Computed values

Crystal & Symmetry & Case & Method & Electron-phonon resistivity at 300 K [uOhm cm] & measured \\
\hline
hcp Mg & P63/mmc & -3.6% uniaxial strain along [11-20], other dimensions held & r2SCAN & 3.9 & unstrained Mg (hcp, P63/mmc): resistivity 4.35 μΩ cm (293 K, given as conductivity) \\
AgPt & P4/mmm & 3 + 3 superlattice & r2SCAN & 17.1 & - \\
Ti2CGe MAX phase & No. 194 & ε_biax = +0.5% in the (10-10) plane & PBEsol & 16.4 & unstrained Ti2CGe (211 MAX phase, P63/mmc): resistivity 30 μΩ cm (300 K) \\
CaRu2Sb2 & I4/mmm & on the lattice of LaRu2Sb2 & PBEsol & 24.8 & - \\
hexagonal LuO & No. 194 & using the ScO cell parameters & r2SCAN & 17.9 & - \\
rhombohedral BaMg2Cu & No. 160 & - & r2SCAN & 30.1 & - \\
LaSiAl3 & I4mm & - & r2SCAN & 24.8 & - \\
ZrTiAg2Cu2In2 & P-4m2 & on the lattice of ZrTiPd2Cu2In2 & PBEsol & 21.4 & - \\